BeTe0.631Se0.369 [F-43m], random alloy
functional: r2SCAN
enthalpy of formation: -0.6 eV atom⁻¹

ZrCoIrIn [F-43m]
functional: r2SCAN
enthalpy of formation: -0.6 eV atom⁻¹

CoPt0.75Sn0.25F6 [R-3], chemically disordered alloy
functional: r2SCAN+U
enthalpy of formation: -2.1 eV atom⁻¹

In6.25Ga0.75Te10 [R32], chemically disordered alloy
functional: r2SCAN+rVV10
enthalpy of formation: -0.4 eV atom⁻¹

Mg0.75Cu0.25O [Fm-3m], chemically disordered alloy
functional: r2SCAN
enthalpy of formation: -2.4 eV atom⁻¹

Hf3.75Sc1.25Ge4 [Pnma], chemically disordered alloy
functional: r2SCAN
enthalpy of formation: -0.8 eV atom⁻¹

Sr2Ru3O10 [P-1]
functional: r2SCAN
enthalpy of formation: -1.7 eV atom⁻¹

FrPb2F5 [I4/mmm]
functional: r2SCAN+rVV10
enthalpy of formation: -2.6 eV atom⁻¹

Zn0.25Cu0.75WO4 [P2/c], chemically disordered alloy
functional: r2SCAN
remark: The cell didn't keep the structure that is given, since it was strained by 6%, so its values are those of a distorted form
enthalpy of formation: -1.9 eV atom⁻¹

Nb3VS6 [P6322]
functional: r2SCAN
enthalpy of formation: -1.4 eV atom⁻¹

AgIn0.375Ga0.625Se2 [I-42d], chemically disordered alloy
functional: r2SCAN+rVV10
enthalpy of formation: -0.5 eV atom⁻¹

CaTb5Al3 [P63/mcm]
functional: r2SCAN
enthalpy of formation: -0.3 eV atom⁻¹